LAK with a full core hole on r²SCAN geometries gives an O atom (neighbours Ga at 1.86 Å (which has 5 O), Ga at 1.88 Å (5 O), Ga at 1.91 Å (5 O)) in a-InGaZnO (In:Ga:Zn = 1:4:1) (defect-free, quenched sample 7, 1 eV broadening, energy scale calibrated to ZnO's measured peak) (remark: not checked against measurements; a learned potential made the glass) an O K-edge absorption intensity at the top of peak 1 of 2 (as a cross section) of 1.18 Mb and a maximum cross-section σ_max of O K-edge absorption peak 2 of 2 of 0.60 Mb.
r²SCAN with a full core hole predicts that an O atom (neighbours Zn at 1.93 Å (which has 4 O), Zn at 1.96 Å (4 O), Zn at 1.99 Å (5 O), Zn at 2.10 Å (5 O)) in non-crystalline Ga-Zn oxide of metal composition Ga:Zn = 1:5 (defect-free, quenched sample 3, 1 eV broadening, energy scale calibrated to ZnO's measured peak) (remark: not checked against measurements; a learned potential made the glass) has an O K-edge absorption intensity at the top of peak 1 of 3 (as a cross section) of 1.01 Mb, a maximum cross-section σ_max of O K-edge absorption peak 2 of 3 of 0.90 Mb and an O K-edge XAS peak height (absolute cross section, 3rd of 3 peaks) of 0.46 Mb.
r²SCAN with a full core hole gives an O atom (neighbours Ga at 1.83 Å (which has 5 O), Ga at 1.96 Å (5 O), In at 2.26 Å (5 O)) in a-InGaZnO (In:Ga:Zn = 2:3:1) (defect-free, quenched sample 1, rearranged to a lower form, 1 eV broadening, energy scale calibrated to ZnO's measured peak) (remark: not checked against measurements; a learned potential made the glass) an O K-edge absorption intensity at the top of peak 1 of 2 (as a cross section) of 1.01 Mb and a maximum cross-section σ_max of O K-edge absorption peak 2 of 2 of 1.28 Mb.
r²SCAN with half a core hole predicts that an O atom (neighbours Zn at 1.98 Å (which has 4 O), In at 2.15 Å (4 O), In at 2.20 Å (5 O), In at 2.42 Å (6 O)) in low-density a-InGaZnO4 (ρ = 5.24 g/cm³) (defect-free, quenched sample 5, rearranged to a lower form, 1 eV broadening, energy scale calibrated to ZnO's measured peak) (remark: not checked against measurements; a learned potential made the glass) has an O K-edge absorption intensity at the top of peak 1 of 3 (as a cross section) of 0.97 Mb, a maximum cross-section σ_max of O K-edge absorption peak 2 of 3 of 1.26 Mb and an O K-edge XAS peak height (absolute cross section, 3rd of 3 peaks) of 0.50 Mb.
LAK with a full core hole on r²SCAN geometries gives an O atom (of a hydroxyl; neighbours Ga at 2.09 Å (which has 5 O), In at 2.23 Å (5 O), In at 2.35 Å (6 O); H at 1.007 Å; 1.01 Å from the defect) at interstitial H (charge +1; as a hydroxyl; nearest metals Ga at 2.3 Å, In at 2.4 Å, In at 2.6 Å, Ga at 2.7 Å and In at 2.9 Å) in non-crystalline In-Ga oxide of metal composition In:Ga = 1:2 (1 eV broadening, energy scale calibrated to ZnO's measured peak) (remark: not checked against measurements; a learned potential made the glass) an O K-edge absorption intensity at the top of peak 1 of 3 (as a cross section) of 0.78 Mb, a maximum cross-section σ_max of O K-edge absorption peak 2 of 3 of 0.78 Mb and an O K-edge XAS peak height (absolute cross section, 3rd of 3 peaks) of 1.25 Mb.